Computed values

When the gas-phase dissociative electron attachment e⁻ + Ru(Me-amd)2(CO)2 → Ru(Me-amd)(CO)2⁻ + Me-amd (Me-amd: N,N'-dimethylacetamidinato) is calculated with r2SCAN-D4//ωB97X-D3(BJ) (remark: not checked against measurements), the thermodynamic threshold energy at 0 K is 1.28 eV.
When the S_Si defect in Si (elemental silicon) (total magnetization (μB): 0 for q = +2, 1 for q = +1) is calculated with DD-r2SCAN (remark: such barriers missed their lab check, and real ones can be far lower), the classical hole capture barrier at charge +1 from the configuration coordinate diagram is 1.76 eV and the hole capture barrier from Marcus theory (initial charge state +1) is 1.56 eV.
When γ-magnesium silver antimonide (relaxed using the r2SCAN functional) is calculated with LAK + Boltzmann transport with a constant mean free path (remark: the same calculation in r2SCAN missed its lab check; without dispersion, so weakly bound layers or chains may lie too far apart; the mean Hall coefficient's sign depends on the scattering that is assumed), the ordinary Hall coefficient R0 in the weak-field limit at 295 K (negative for electron-like carriers) is 0.752 ×10⁻¹⁰ m³/C.
We ran CCSD(T)//ωB97X-D3(BJ) on the electron-attachment-induced cleavage of vapor-phase GeH2I into neutral GeH2 and the atomic iodine anion (remark: not checked against measurements) and found that its thermodynamic threshold energy at 0 K is -1.19 eV.
We ran r2SCAN-D4/SMD//B3LYP-D4 on the aqueous cleavage of the Si-H bond of Si(SiH3)(SnH3)(OH)-H (a cluster model of SiGeSn) by HF (3 further explicit waters, etchant at 1 mol/L, associative path) (remark: this method missed its lab check) and found that its Δ‡G at 25 °C (greatest increase from the reactants or any preceding local minimum) is 52.3 kJ mol⁻¹ and its log10 of the Eyring rate constant per bond (s⁻¹) at 25 °C and 1 M etchant is 3.6.
When NH3 adsorbed on Mo(110) precovered with 1.1 C6H6 per nm² (1.75 nm² cell) is calculated with rev-vdW-DF2 (remark: this method missed its lab check on clean surfaces; the clean surface's cell may differ in width), the adsorption energy difference from the bare surface (positive if weaker) is 0.09 eV.
When CH2N adsorbed on the nitrogen-terminated (10-11) face of epsilon-phase TaN is calculated with rev-vdW-DF2, the shortest C-Ta distance (adsorbate C, surface Ta) is 2.32 Å, the shortest H-Ta distance (adsorbate H, surface Ta) is 2.21 Å, the shortest N-Ta distance (adsorbate N, surface Ta) is 2.16 Å, the length of the longest C-H bond within the adsorbed species is 1.14 Å and the d(C–N) in the adsorbate is 1.42 Å.
When Er on W's site in 2H-WS2 (P63/mmc) is calculated with DD-RSH-CAM + a hydrogenic model with r2SCAN's band mass (remark: the carriers may be the host's own; this method missed its lab check; 4f levels left out), the E(0/-1) - E_VBM is 0.09 eV and the E_CBM - E(0/-1) is 1.53 eV.
We ran B2GP-PLYP-D3(BJ)//ωB97X-D3(BJ) on the gas-phase dissociative electron attachment e⁻ + SiF(OMe) → SiF⁻ + OCH3 (remark: not checked against measurements) and found that its thermodynamic threshold energy at 0 K is 4.20 eV.
We ran ωB97X-D3(BJ) on gaseous FeH2 (name: iron dihydride) and found that its Hirshfeld charge of the iron atom is 0.40 e, its Hirshfeld charge on each H atom is -0.20 e, its Hirshfeld spin population ρ_spin(Fe) is 3.97 and its unpaired spin population on each hydrogen from Hirshfeld analysis is 0.01.
When the reaction [C2H3O2]* + HfCl4 → Cl* + [C2H3O2]HfCl3* at a full inhibitor layer of acetic acid (bound by AcOH + OH* → C2H3O2* + H2O; 5.6 per nm²), less one molecule per cell, on Cu2O(100) surface bearing 5.6 bridging OH groups per nm², representing the native oxide of copper (cell footprint 1.43 nm²) is calculated with rev-vdW-DF2//r2SCAN+rVV10 (remark: not checked against measurements), the reaction energy from the separated reactants to the adsorbed products is -0.89 eV.
We ran HSE06 on r2SCAN+rVV10 geometries on yttrium-doped wurtzite Al0.67Sc0.33N (8.33% of cation sites) ((0001) film, +1% biaxial strain, Al28Sc16Y4N48 SQS cell, homogeneous polarization switching via the h-BN-like structure) and found that its computed energy gap (at the transition state) is 2.19 eV.
When the reaction O-H* + Ru(dmbd)(CO)3 → O-Ru(CO)3(dmbd·H)* (Ru(dmbd)(CO)3 = tricarbonyl(2,3-dimethylbutadiene)ruthenium) on hydroxylated m-ZrO2(-111), bridging OH coverage 4.5 nm⁻² (cell footprint 1.33 nm²) is calculated with ωB97M-V//r2SCAN+rVV10 (remark: not checked against measurements), the energy of the adsorbed products relative to the separated reactants, with surface annealing is -0.36 eV.
We ran r2SCAN on the N_O defect in a-In-Ga-Zn-O with a cation ratio of In:Ga:Zn = 2:2:1 (on a fourfold-coordinated O site with In neighbors at 2.10, 2.11, 2.16 and 2.65 Å in the defect-free host) (remark: a learned potential made the glass; not checked against measurements, and a related check on crystals missed; one site in one model) and found that its E(+1/-1) - E_VBM is 0.37 eV.
When polar Pca2₁ orthorhombic HfO2 (σ = 0) is calculated with LDA, the mean static relative permittivity at constant strain is 21.1, the εaa(0) at fixed strain, a being the long axis is 19.0, the ε22(0), electronic plus ionic, at fixed strain is 23.5 and the static dielectric constant parallel to the polarization axis c at constant strain is 20.9.
When I-I bond scission in adsorbed I2 to give 2 I* on Co(0001) is calculated with r2SCAN+rVV10//rev-vdW-DF2 (remark: the same calculation in rev-vdW-DF2 missed its lab check; no saddle, as the path falls straight to the products; a reactant or product has no intact minimum), the apparent activation energy along the proposed path, relative to the reactant in the gas phase is -1.62 eV.